Simulation summary

At the r2SCAN meta-GGA level, InNi4Mn [F-43m] shows an imaginary dielectric function ε2 (interband only) at 0.5 eV of 64, an imaginary dielectric function ε2 (interband only) at 0.75 eV of 41, an imaginary dielectric function ε2 (interband only) at 1 eV of 36, an imaginary dielectric function ε2 (interband only) at 1.25 eV of 33, an imaginary dielectric function ε2 (interband only) at 1.5 eV of 25 and an imaginary dielectric function ε2 (interband only) at 2 eV of 17.
At the r2SCAN meta-GGA level, Zn2Pt2MgY [P-3m1] shows an imaginary dielectric function ε2 (interband only) at 0.5 eV of 38, an imaginary dielectric function ε2 (interband only) at 0.75 eV of 47, an imaginary dielectric function ε2 (interband only) at 1 eV of 42, an imaginary dielectric function ε2 (interband only) at 1.25 eV of 26, an imaginary dielectric function ε2 (interband only) at 1.5 eV of 18 and an imaginary dielectric function ε2 (interband only) at 2 eV of 16.
At the r2SCAN meta-GGA level, PaRuPH [P4/nmm] shows an imaginary dielectric function ε2 (interband only) at 3 eV of 23 and an imaginary dielectric function ε2 (interband only) at 5 eV of 10.
At the r2SCAN meta-GGA level, AlNi8Lu3 [P6_3/mmc] shows an imaginary dielectric function ε2 (interband only) at 3 eV of 11 and an imaginary dielectric function ε2 (interband only) at 5 eV of 6.1.
According to r2SCAN meta-GGA, AlCu2Mg6 [Immm] has an imaginary dielectric function ε2 (interband only) at 3 eV of 4.9 and an imaginary dielectric function ε2 (interband only) at 5 eV of 1.8.
According to r2SCAN meta-GGA, LaPt3P [I4mm] has an imaginary dielectric function ε2 (interband only) at 3 eV of 13 and an imaginary dielectric function ε2 (interband only) at 5 eV of 7.4.
According to r2SCAN meta-GGA, GaNi7Ge2 [I4/mmm] has an imaginary dielectric function ε2 (interband only) at 3 eV of 9.6 and an imaginary dielectric function ε2 (interband only) at 5 eV of 6.6.
According to r2SCAN meta-GGA, NiZr2P [Amm2] has an imaginary dielectric function ε2 (interband only) at 3 eV of 11 and an imaginary dielectric function ε2 (interband only) at 5 eV of 10.
At the r2SCAN meta-GGA level, CaCu2GaAl [Imm2] shows an imaginary dielectric function ε2 (interband only) at 0.5 eV of 45, an imaginary dielectric function ε2 (interband only) at 0.75 eV of 29, an imaginary dielectric function ε2 (interband only) at 1 eV of 16, an imaginary dielectric function ε2 (interband only) at 1.25 eV of 15, an imaginary dielectric function ε2 (interband only) at 1.5 eV of 22 and an imaginary dielectric function ε2 (interband only) at 2 eV of 8.8.
At the r2SCAN meta-GGA level, Ag2MgCa [R-3m] shows an imaginary dielectric function ε2 (interband only) at 0.5 eV of 72, an imaginary dielectric function ε2 (interband only) at 0.75 eV of 27, an imaginary dielectric function ε2 (interband only) at 1 eV of 18, an imaginary dielectric function ε2 (interband only) at 1.25 eV of 10, an imaginary dielectric function ε2 (interband only) at 1.5 eV of 6.8 and an imaginary dielectric function ε2 (interband only) at 2 eV of 7.5.
According to r2SCAN meta-GGA, AuCu4Pt [Pmmm] has an imaginary dielectric function ε2 (interband only) at 3 eV of 9.0 and an imaginary dielectric function ε2 (interband only) at 5 eV of 5.5.
At the r2SCAN meta-GGA level, Cu4ThSi3 [P4/mmm] shows an imaginary dielectric function ε2 (interband only) at 3 eV of 15 and an imaginary dielectric function ε2 (interband only) at 5 eV of 8.5.
According to r2SCAN meta-GGA, Ni4MgPr [F-43m] has an imaginary dielectric function ε2 (interband only) at 0.5 eV of 66, an imaginary dielectric function ε2 (interband only) at 0.75 eV of 65, an imaginary dielectric function ε2 (interband only) at 1 eV of 53, an imaginary dielectric function ε2 (interband only) at 1.25 eV of 32, an imaginary dielectric function ε2 (interband only) at 1.5 eV of 30 and an imaginary dielectric function ε2 (interband only) at 2 eV of 17.
At the r2SCAN meta-GGA level, In2AgY3 [P4/mmm] shows an imaginary dielectric function ε2 (interband only) at 0.5 eV of 27, an imaginary dielectric function ε2 (interband only) at 0.75 eV of 25, an imaginary dielectric function ε2 (interband only) at 1 eV of 27, an imaginary dielectric function ε2 (interband only) at 1.25 eV of 29, an imaginary dielectric function ε2 (interband only) at 1.5 eV of 26 and an imaginary dielectric function ε2 (interband only) at 2 eV of 23.
According to r2SCAN meta-GGA, LaCuSi2 [Cmcm] has an imaginary dielectric function ε2 (interband only) at 0.5 eV of 65, an imaginary dielectric function ε2 (interband only) at 0.75 eV of 42, an imaginary dielectric function ε2 (interband only) at 1 eV of 33, an imaginary dielectric function ε2 (interband only) at 1.25 eV of 29, an imaginary dielectric function ε2 (interband only) at 1.5 eV of 27 and an imaginary dielectric function ε2 (interband only) at 2 eV of 21.
At the r2SCAN meta-GGA level, Ag2Mg3 [I4/mmm] shows an imaginary dielectric function ε2 (interband only) at 3 eV of 5.4 and an imaginary dielectric function ε2 (interband only) at 5 eV of 1.4.
At the r2SCAN meta-GGA level, AlGa5Ca6 [Cmmm] shows an imaginary dielectric function ε2 (interband only) at 3 eV of 9.3 and an imaginary dielectric function ε2 (interband only) at 5 eV of 4.3.
According to r2SCAN meta-GGA, La2Cu3Au [Fmmm] has an imaginary dielectric function ε2 (interband only) at 3 eV of 8.6 and an imaginary dielectric function ε2 (interband only) at 5 eV of 5.0.
At the r2SCAN meta-GGA level, Zr2NiAl8 [P4/mmm] shows an imaginary dielectric function ε2 (interband only) at 0.5 eV of 84, an imaginary dielectric function ε2 (interband only) at 0.75 eV of 44, an imaginary dielectric function ε2 (interband only) at 1 eV of 33, an imaginary dielectric function ε2 (interband only) at 1.25 eV of 28, an imaginary dielectric function ε2 (interband only) at 1.5 eV of 19 and an imaginary dielectric function ε2 (interband only) at 2 eV of 17.
At the r2SCAN meta-GGA level, MnSbS2 [R-3m] shows an imaginary dielectric function ε2 (interband only) at 0.5 eV of 51, an imaginary dielectric function ε2 (interband only) at 0.75 eV of 25, an imaginary dielectric function ε2 (interband only) at 1 eV of 12, an imaginary dielectric function ε2 (interband only) at 1.25 eV of 11, an imaginary dielectric function ε2 (interband only) at 1.5 eV of 13 and an imaginary dielectric function ε2 (interband only) at 2 eV of 10.
According to r2SCAN meta-GGA, Ni2Co3La [P6/mmm] has an imaginary dielectric function ε2 (interband only) at 0.5 eV of 60, an imaginary dielectric function ε2 (interband only) at 0.75 eV of 44, an imaginary dielectric function ε2 (interband only) at 1 eV of 39, an imaginary dielectric function ε2 (interband only) at 1.25 eV of 31, an imaginary dielectric function ε2 (interband only) at 1.5 eV of 30 and an imaginary dielectric function ε2 (interband only) at 2 eV of 22.
According to r2SCAN meta-GGA, Zn2Cu5 [C2/c] has an imaginary dielectric function ε2 (interband only) at 0.5 eV of 37, an imaginary dielectric function ε2 (interband only) at 0.75 eV of 25, an imaginary dielectric function ε2 (interband only) at 1 eV of 19, an imaginary dielectric function ε2 (interband only) at 1.25 eV of 24, an imaginary dielectric function ε2 (interband only) at 1.5 eV of 21 and an imaginary dielectric function ε2 (interband only) at 2 eV of 6.0.
At the r²SCAN+rVV10 level, InCa2SrN [P4/mmm] shows an imaginary dielectric function ε2 (interband only) at 0.5 eV of 18, an imaginary dielectric function ε2 (interband only) at 0.75 eV of 9.4, an imaginary dielectric function ε2 (interband only) at 1 eV of 12, an imaginary dielectric function ε2 (interband only) at 1.25 eV of 8.9, an imaginary dielectric function ε2 (interband only) at 1.5 eV of 6.7 and an imaginary dielectric function ε2 (interband only) at 2 eV of 5.7.
At the r2SCAN meta-GGA level, CoFeSc4 [P4/mmm] shows an imaginary dielectric function ε2 (interband only) at 3 eV of 11 and an imaginary dielectric function ε2 (interband only) at 5 eV of 7.1.